Calculated properties

Q: What does r2SCAN+rVV10 give for the calcium bismuth arsenide Ca2BiAs2 (P4/mbm, no. 127)?
A: The heat of formation is -0.9 eV atom⁻¹.

Task: estimate the r2SCAN result for intermetallic CrNi12Ga3 (P4/mmm, no. 123).
Answer: shortest Cr–Ni bond length 2.48 angstrom, shortest Ni–Ni distance 2.48 angstrom and shortest Ni–Ga bond length 2.49 angstrom

Task: estimate the r2SCAN result for Sc3Ni6Ge2 (Im-3m).
Answer: absolute value of eQV_zz/h at the nickel nucleus 10.5 MHz, highest nuclear quadrupole resonance frequency of nickel 5.37 MHz, germanium electric field gradient (Vzz) 2.00 ×10²¹ V/m², quadrupole asymmetry parameter for germanium 0.00, absolute value of eQV_zz/h at the germanium nucleus 9.48 MHz and highest nuclear quadrupole resonance frequency of germanium 1.58 MHz

Task: estimate the r2SCAN result for Mg2Ag5In2 (Amm2).
Answer: L* value 87, CIELAB a* 1, b* (CIELAB color) -3 and metric chroma C*ab 3